Computed values

Au3TaS3Te (space group R3m) | DFT-r2SCAN | electron effective mass m*: 0.25 m₀
tetragonal BaNa₂Se₄Si (space group I4̄2m) | MVS | electron effective mass m*: 0.45 m₀
arsenopyrite-type IrN₂, (100) biaxial strain, ε = -1.5% | DFT-PBEsol | electron effective mass m*: 1.59 m₀
hexagonal InS (space group P6₃/mmc), pressurized to 4 GPa | TASK | electron effective mass m*: 0.22 m₀; vs measured: InS (orthorhombic, Pnnm) at ambient pressure: electron mass 0.4 m_e
rhombohedral Bi₂Ge₃Te₆ (space group R3̄m), sheared by +1.8% between the [11̄00] and [0001] axes | rev-vdW-DF2 | electron effective mass m*: 0.10 m₀
triclinic AlGaSSe₂ (space group P1) | SG4 | electron effective mass m*: 0.43 m₀
monoclinic C₁₄H₈Se₂ (space group P2₁/c) | HSE06+D3(BJ) | electron effective mass m*: 1.95 m₀
trigonal CrKO₆Te (space group P312), pressurized to 5 GPa | DFT-r2SCAN | electron effective mass m*: 3.77 m₀
triclinic C₈H₉NSe (space group P1̄), (001) biaxial strain, ε = +0.75% | rVV10 | electron effective mass m*: 1.38 m₀
orthorhombic BrF₃PdTl₂ (space group Amm2) | DFT-HSE06 | electron effective mass m*: 0.83 m₀
CoPO (space group P213) | MGGAC | electron effective mass m*: 1.99 m₀
monoclinic Bi₂O₄Zn (space group C2/m) | DFT-HSE06 (remark: doubtful) | electron effective mass m*: 0.60 m₀
monoclinic SbSe₂ (space group C2) | rev-vdW-DF2 (remark: doubtful) | electron effective mass m*: 0.26 m₀
Sr4MgSe5 (space group I4/mmm), on the lattice of Sr4MgS5 | DFT-r2SCAN | electron effective mass m*: 0.38 m₀
orthorhombic C₂CuN₃ (space group Pnma) | DFT-PBEsol (remark: doubtful) | electron effective mass m*: 0.70 m₀
C2H6Br5SeTa (space group Cmc21), +1.6% biaxial strain in the (100) plane, other dimensions held | r²SCAN+rVV10 (remark: doubtful) | electron effective mass m*: 3.89 m₀
monoclinic FLa₂NTe (space group C2/m) | DFT-r2SCAN | electron effective mass m*: 1.17 m₀
monoclinic C₈H₁₀ (space group P2₁/c) | HSE06+D3 | electron effective mass m*: 2.06 m₀
orthorhombic AtI₃Si (space group Pmn2₁) | HSE06+D3 | electron effective mass m*: 1.69 m₀
triclinic C₇H₅NS₅ (space group P1̄), -0.5% strain applied along the [100] axis | r²SCAN+D4 | electron effective mass m*: 1.64 m₀
monoclinic AlAs₂Ga₅Sb₄ (space group C2) | DFT-PBEsol (remark: doubtful: the gap is so narrow that the bands may be inverted) | electron effective mass m*: 0.02 m₀
Cs3VO4 (space group Imm2) | DFT-HSE06 | electron effective mass m*: 0.62 m₀
monoclinic Ca₂F₈Ge (space group C2/m) | DFT-r2SCAN | electron effective mass m*: 0.74 m₀
triclinic C₈H₉NOS (space group P1̄) | HSE06+D3 | electron effective mass m*: 3.64 m₀